Calculated properties

V_Si-Al_Si in 4H-SiC in P6₃mc, #186 (h and k Si sites, moment 1 μB for q = 0 and 2 μB for q = -1, metastable structure for q = 0) was studied in HISS (remark: the same atoms are lower as another defect; may be a broken-symmetry spin state; the spin is unsure; the pair isn't bound at some charges; such barriers missed their lab check, and real ones can be far lower), where its Marcus activation energy for hole capture by the defect in charge state -1 equals 0.06 eV.